Simulation summary

With GGA-PBEsol, we obtain for a Cd-on-Al substitution (site 2 of 6) in GaAl₆NP₆ [Cm] (substituted fraction x = 1/18) (remark: doubtful) a ΔE_sub of 1.94 eV.

With GGA-PBEsol, we obtain for a Ru-on-Co substitution (4-fold site) in Co₅B₂P [Fmmm] (substituted fraction x = 1/20) (remark: doubtful: it relaxed to a cell whose proportions differ from the given one's by over 8%) a ΔE_sub of 1.13 eV.

Calculations on a Nb-on-Al substitution (next to 1 N) in Al₆C₃N₂ [R-3m] (substituted fraction x = 1/24) with LDA (remark: doubtful: it includes the strain energy of another functional's geometry) yield a ΔE_sub of 1.90 eV.

Calculations on Sb substituting for S (site 1 of 3) in monoclinic Ga2S3 [Cc] (1 in 24) with HSE yield a ΔE_sub of 2.39 eV.

With TM, we obtain for a P-on-N substitution (next to 1 Al and 3 Ga) in InGa₅Al₂N₈ [P-4m2] (substituted fraction x = 1/16) (remark: doubtful: it includes the strain energy of another functional's geometry) a ΔE_sub of 1.96 eV.

With r²SCAN, we obtain for a Br-on-S substitution in Cd₄HgSTe₄ [R3m] (substituted fraction x = 1/4) a ΔE_sub of 0.25 eV.

Calculations on a Nb-on-Zr substitution in Zr₄AuAs [P4/mcc] (substituted fraction x = 1/16) with GGA-PBEsol yield a ΔE_sub of 0.72 eV.

Calculations on a Zn-on-Nb substitution (site 3 of 3) in pentaniobium trisilicide [Fmmm] (substituted fraction x = 1/20) with HSE (remark: doubtful: it includes the strain energy of another functional's geometry) yield a ΔE_sub of 2.31 eV.